HSE06 hybrid DFT predicts that trigonal ZnHgBe2Te4 (No. 156) has a calculated band gap of 1.53 eV.
mTASK gives monoclinic InAl5Pt4 (No. 8) a calculated band gap of 0.00 eV.
HSE06 hybrid DFT predicts that the (110) surface of MnPd2Sn (Fm-3m) (6.7 Å film) has a calculated band gap of 0.00 eV.
r2SCAN meta-GGA gives the cubic NiIrTiSc(110) surface (No. 216) (10.9 Å slab) a calculated band gap of 0.00 eV.